DFT results

When wurtzite AlN with substitutional Be (8.33% of cations) and substitutional O (8.33% of anions) (stress-free, one Al₄₄Be₄N₄₄O₄ SQS, most favourable unconstrained ferroelectric reversal path identified in a cell of 48 f.u.) is calculated with r2SCAN+rVV10, the volume per cation at the transition state is 20.76 Å³, the c/a ratio at the transition state is 1.608 and the computed band gap Eg (at the transition state) is 4.3 eV.

When monoclinic Hf₀.₅Zr₀.₅O₂, space group P21/c, with Ti substituted on 6.25% of the cation sublattice (film constrained in plane to the (111) net of the polar phase, biaxially strained by -2%, own lowest-energy orientation, alloy modeled by one Hf₁₅Zr₁₅Ti₂O₆₄ SQS) is calculated with r2SCAN+rVV10 (remark: the monoclinic phase is strongly distorted), the cell volume per cation is 34.22 Å³ and the σ∥ (mean in-plane stress, tensile positive) is -3.3 GPa.

We ran r2SCAN+rVV10 on zinc blende Al0.75Sc0.25N with Ge on 12.5% of the cation sites and compensating vacancies on 4.17% of the cation sites (stress-free, one quasi-random Al28Sc12Ge6N48 cell) and found that its cell volume per cation is 22.89 Å³.

When polar orthorhombic (Pca21) Hf₀.₅Zr₀.₅O₂ with Ga on 6.25% of the cation sites and compensating vacancies on 1.56% of the O sites (uniform switching through the tetragonal structure, (111) film, ε_biax = +1%, one quasirandom Hf₁₅Zr₁₅Ga₂O₆₃ cell) is calculated with r2SCAN+rVV10 (remark: the tetragonal structure is distorted), the volume per cation at the transition state is 33.80 Å³ and the computed band gap Eg (at the transition state) is 4.0 eV.

We ran r2SCAN+rVV10 on ZB Al₀.₆₇Sc₀.₃₃N:Mg,O (2.08% of cations replaced by Mg, 2.08% of anions by O) (cell and ions relaxed to zero stress, single Al₃₁Sc₁₆MgN₄₇O SQS cell) and found that its cell volume per cation is 23.32 Å³.

When polar orthorhombic (Pca21) ZrO₂ with Ba on 3.12% of the cation sites and compensating vacancies on 1.56% of the O sites (biaxially strained (+1%) (111) film, single Zr₃₁BaO₆₃ SQS, coherent polarization reversal, O-crossing path through Pbcm (cation planes traversed)) is calculated with r2SCAN+rVV10, the volume per cation at the transition state is 34.03 Å³ and the computed band gap Eg (at the transition state) is 3.9 eV.

We ran r2SCAN+rVV10 on Zn and Hf co-doped wurtzite GaN (16.7% and 16.7% of cation sites, respectively) ((0001)-oriented film at -2% biaxial strain, single Ga₃₂Zn₈Hf₈N₄₈ special quasirandom structure) and found that its cell volume per cation is 23.40 Å³, its ratio of lattice constants c/a is 1.660, its u_avg (wurtzite internal parameter) is 0.3739 and its σ∥ (mean in-plane stress, tensile positive) is -7.2 GPa.

We ran r2SCAN+rVV10 on Sr-Sn codoped zincblende GaN with 8.33% and 8.33% of the cations replaced, respectively (cell and ions relaxed to zero stress, single Ga₄₀Sr₄Sn₄N₄₈ SQS cell) and found that its cell volume per cation is 24.46 Å³.

When Sr:HfO₂ in the antipolar Pbca phase, 3.12 cation% Sr, with compensating V_O on 1.56% of O sites (film constrained in plane to the (001) net of the polar phase, biaxially strained by +3%, own lowest-energy orientation, alloy modeled by one Hf₃₁SrO₆₃ SQS) is calculated with r2SCAN+rVV10, the cell volume per cation is 34.14 Å³ and the σ∥ (mean in-plane stress, tensile positive) is 10.0 GPa.

We ran r2SCAN+rVV10 on tetragonal P42/nmc ZrO₂ with Al and Ta substituting 3.12% and 3.12% of the cations, respectively (cell and ions relaxed to zero stress, single Zr₃₀AlTaO₆₄ SQS cell) and found that its cell volume per cation is 33.46 Å³.

We ran r2SCAN+rVV10 on wurtzite AlN with B on 25% of the cation sites, with the dopants filling whole columns along c (stress-free, Al36B12N48 cell) and found that its cell volume per cation is 18.28 Å³, its ratio of lattice constants c/a is 1.597 and its u_avg (wurtzite internal parameter) is 0.3827.

We ran r2SCAN+rVV10 on planar layered-hexagonal GaN, constrained flat (in-plane cell vectors of the wurtzite phase's (0001) plane scaled by +1% biaxial strain) and found that its cell volume per cation is 22.06 Å³, its ratio of lattice constants c/a is 1.542 and its σ∥ (mean in-plane stress, tensile positive) is -13.8 GPa.